DFT results

r2SCAN meta-GGA gives an In atom (bonded to 5 O at 2.05 to 2.30 Å) in a-InGaZnO<sub>4</sub> (low density, 5.24 g/cc) (defect-free, melt-quenched sample 8) (remark: such values missed their lab check, which had only other elements; a learned potential made the glass) an indium-115 quadrupolar coupling C_Q of -77 MHz and a η<sub>Q</sub> of 0.70.